Simulation summary

## HfF4(100) with one added HfF4 unit, reaction HfI* + F* + HI(g) → HfI2* + HF(g) at the added Hf atom (originally bonded to 6 F), 1.52 nm² cell
RPBE//r²SCAN+rVV10 results
remark: not checked against measurements
reaction energy for uptake of the ligand: 0.55 eV

## fluorinated monoclinic HfO2(-111), with 18.3 F per nm², reaction Hf(HCOO)2* + F* + HCOOH(g) → Hf(HCOO)3* + HF(g) at a top Hf atom (originally bonded to 6 F; already out on the surface, 6.3 Å from its lattice site), in a rebuilt form of the surface, 1.31 nm² cell
RPBE//r²SCAN+rVV10 results
remark: not checked against measurements; includes a rearrangement of the surface; the surface has many rebuilt forms, and lower ones may exist; the surface is metastable, as it has a lower form
reaction energy for uptake of the ligand: 0.64 eV

## β-ZrF4(-111), reaction Zr(HCOO)2* + F* + HCOOH(g) → Zr(HCOO)3* + HF(g) at a top Zr atom (originally bonded to 6 F), 1.80 nm² cell
RPBE//r²SCAN+rVV10 results
remark: not checked against measurements
reaction energy for uptake of the ligand: 0.43 eV

## CuCl(110) surface, reaction Cu* + Cl* + Hacnac(g) → Cu(acnac)* + HCl(g) (acnac = 4-iminopent-2-en-2-olate) at a top Cu atom (originally bonded to 3 Cl), 1.60 nm² cell
ωB97M-V//r²SCAN+rVV10 results
remark: not checked against measurements; the whole slab distorted, so it may not be the real surface
reaction energy for uptake of the ligand: 0.61 eV